Task: estimate the PBE0-D3(BJ)//ωB97X-D3(BJ) result for the product complex of the gas-phase silylation Nb((CH3)3CN)(N(CH3)2)3 + SiH4 → Nb((CH3)3CN)(N(CH3)2)2(SiH3) + HN(CH3)2 (singlet) (remark: not checked against measurements).
Answer: H − H(separated reactants) at 298 K 0.5 kJ mol⁻¹

Q: What does PW6B95-D3(BJ)//ωB97X-D3(BJ) give for the reactant complex of the gas-phase insertion SiH4 + GeH2 → GeH3SiH3 (singlet) (remark: not checked against measurements)?
A: The H − H(separated reactants) at 298 K is -39.4 kJ mol⁻¹.